First-principles data

Sr4SnN4 (P-1), neutral N vacancy by r²SCAN (remark: unsure) -> vacancy-induced Δμ_tot 0.00 Bohr magnetons
CaMnSnO₄ (Pnma), neutral O-site vacancy by r2SCAN+U -> vacancy-induced Δμ_tot 0.00 Bohr magnetons
LaAu₂AlGe (P4/nmm), neutral Al-site vacancy by r²SCAN -> vacancy-induced Δμ_tot 0.00 Bohr magnetons
Hf₃O₃N₂ (Cmcm), neutral N-site vacancy by r²SCAN -> vacancy-induced Δμ_tot 1 Bohr magnetons
Sc10In3Sb3 (P-62m), neutral Sc vacancy by r²SCAN -> vacancy-induced Δμ_tot 0.04 Bohr magnetons
Co₂AlO₄ (Imma), neutral O-site vacancy by r²SCAN -> vacancy-induced Δμ_tot 0.00 Bohr magnetons
wurtz-stannite copper zinc silicon sulfide, neutral S-site vacancy by r²SCAN -> vacancy-induced Δμ_tot 0.00 Bohr magnetons
digallium pentatelluride (I4/m), neutral Ga-site vacancy by r2SCAN+rVV10 -> vacancy-induced Δμ_tot 0.88 Bohr magnetons
Ba₅Ag₆ (Cmmm), neutral Ba-site vacancy by r²SCAN -> vacancy-induced Δμ_tot 0.00 Bohr magnetons
CaAg2Ge2 (I4/mmm), neutral Ca vacancy by r²SCAN -> vacancy-induced Δμ_tot 0.00 Bohr magnetons
Ag₂ZnSnTeS₃ (Cm), neutral Zn-site vacancy by r2SCAN+rVV10 -> vacancy-induced Δμ_tot 0.00 Bohr magnetons
ZnMnTi₂O₆ (R3), neutral O-site vacancy by r2SCAN+U -> vacancy-induced Δμ_tot 0.00 Bohr magnetons
Hg₂CdSeS₂ (Cmc2₁), neutral Hg-site vacancy by r²SCAN -> vacancy-induced Δμ_tot 0.00 Bohr magnetons
CuHg2GaS4 (I-4), neutral S vacancy by r²SCAN -> vacancy-induced Δμ_tot 0.00 Bohr magnetons
ScSbTe₃ (Pnma), neutral Sb-site vacancy by r2SCAN+rVV10 -> vacancy-induced Δμ_tot 0.69 Bohr magnetons
UHfZr₂C₄ (R3m), neutral C-site vacancy by r²SCAN -> vacancy-induced Δμ_tot 1.37 Bohr magnetons
magnesium scandium sulfide (Fd-3m), neutral S-site vacancy by r²SCAN -> vacancy-induced Δμ_tot 0.00 Bohr magnetons
Zr2SnN (P63/mmc), neutral N vacancy by r²SCAN -> vacancy-induced Δμ_tot 0.00 Bohr magnetons
NaCdSbS₃ (C2/c), neutral Cd-site vacancy by r²SCAN -> vacancy-induced Δμ_tot 0.00 Bohr magnetons
Mn3Al2Ge (Cmmm), neutral Mn vacancy by r²SCAN -> vacancy-induced Δμ_tot 3.32 Bohr magnetons
double perovskite NaLa₂RuO₆, neutral O-site vacancy by r²SCAN -> vacancy-induced Δμ_tot 1.99 Bohr magnetons
NaTaN₂ (R-3m), neutral N-site vacancy by r²SCAN -> vacancy-induced Δμ_tot 0.00 Bohr magnetons
half-Heusler ZrPtSn, neutral Zr-site vacancy by r²SCAN -> vacancy-induced Δμ_tot 1.73 Bohr magnetons
HfOS (P213), neutral Hf vacancy by r²SCAN -> vacancy-induced Δμ_tot 0.00 Bohr magnetons
SrAg4Al6 (P-6m2), neutral Al vacancy by r²SCAN -> vacancy-induced Δμ_tot 0.00 Bohr magnetons
Zr₃Te₂S₄ (P-3m1), neutral Zr-site vacancy by r²SCAN -> vacancy-induced Δμ_tot 0.00 Bohr magnetons
SrCaAg (C2/m), neutral Sr-site vacancy by r²SCAN -> vacancy-induced Δμ_tot 0.13 Bohr magnetons
BiInO₄ (P2₁/c), neutral O-site vacancy by r²SCAN -> vacancy-induced Δμ_tot 0.00 Bohr magnetons
Cu₃AsTe₄ (I-42m), neutral Cu-site vacancy by r²SCAN -> vacancy-induced Δμ_tot 0.00 Bohr magnetons
Hf₃GeN (Cmcm), neutral N-site vacancy by r²SCAN -> vacancy-induced Δμ_tot 0.00 Bohr magnetons
ordered Mg₀.₂₅Cd₀.₇₅S (Pmn2₁), neutral Cd-site vacancy by r2SCAN+rVV10 -> vacancy-induced Δμ_tot 0.00 Bohr magnetons
BiGa₂Se₄ (P4/nnc), neutral Se-site vacancy by r²SCAN -> vacancy-induced Δμ_tot 0.00 Bohr magnetons